Simulation summary

compound  space group  functional  formation energy [eV per atom]
CaRhAl  Pnma  r²SCAN  -0.7
orthorhombic CrGeTe$_3$  Fdd2, no. 43  r2SCAN+rVV10  -0.2
hexagonal Ba$_3$N$_3$Y  P6$_3$/mmc, no. 194  r²SCAN  -0.6
orthorhombic HfO$_{12}$SnW$_2$Zn$_2$  Pnc2, no. 30  r2SCANh  -2.3
orthorhombic Ga$_2$GeN$_4$Sr  Pca2$_1$, no. 29  r²SCAN  -0.7
trigonal H$_2$MgNSc  P3m1, no. 156  r²SCAN  -0.9
orthorhombic Al$_2$O$_5$Zn$_2$  Pmc2$_1$, no. 26  r²SCAN  -2.5
Sr2CaH6  P21/c  r²SCAN  -0.7